Calculated properties

crystal & theory & remark & wetting energy per atom for monolayer 1 (relative to unstrained bulk metal, negative if wetting is favorable) [eV] & layer-resolved formation energy per atom, ML 2, relative to unstrained bulk metal [eV] & layer-resolved formation energy per atom, ML 3, relative to unstrained bulk metal [eV] & change in surface free energy from the first ML at 0 K, with the metal chemical potential set to the bulk metal [J m⁻²] & adsorption energy per atom of the first monolayer, free-atom reference (positive = exothermic) [eV] \\
\hline
pseudomorphic nickel on a bare MgO (100) surface & r2SCAN+rVV10 & this method missed its lab check on wetting & 2.01 & -0.11 & 0.19 & 3.65 & 2.84 \\